DFT results

anatase (titania), argon in an interstitial position (Ar_{i}) by DD-RSH-CAM (remark: the guest may have taken a host atom's site) -> dNN(Ar–Ti) at q = +2 2.41 Å